lithium boride LiB3 [P4/mbm] | DFT-PBE | total magnetic moment per atom: 0.00 μB per atom
intermetallic ScCu4In [F-43m] | DFT-r2SCAN | total magnetic moment per atom: 0.00 μB per atom
sodium lithium iron oxide Na3LiFe4O8 [P4332] | DFT-r2SCAN (remark: the magnetic order is undecided) | total magnetic moment per atom: 0.00 μB per atom
BaMnS2 [Cmcm] | r²SCAN+rVV10 | total magnetic moment per atom: 0.00 μB per atom
rubidium iron platinum fluoride RbFePtF6 [F-43m] | r²SCAN+U | total magnetic moment per atom: 0.33 μB per atom
cesium copper oxide Cs3CuO3 [Cmcm] | r²SCAN+rVV10 | total magnetic moment per atom: 0.00 μB per atom
LiAuI4 [P21/c] | r²SCAN+rVV10 | total magnetic moment per atom: 0.00 μB per atom
As2Ge3Zn [I-4m2] | rev-vdW-DF2 | total magnetic moment per atom: 0.00 μB per atom